We ran DFT-r2SCAN on a Ru(Rh) center in monoclinic CaRhGe2 in C2/m (1 in 8) and found that its cell length a is 16.43 Å, its unit cell dimension b is 8.860 Å, its lattice parameter c is 4.397 Å, its mean distance between the dopant and its 5 nearest neighbours is 2.481 Å and its volume change per atom is 0.130 %.

When a Ba(i)⁰ center in tetragonal Ba4SrAu2O8 in I4/mmm (30-atom cell, from the pure elements) is calculated with DFT-PBEsol, the defect formation energy is 0.5 eV.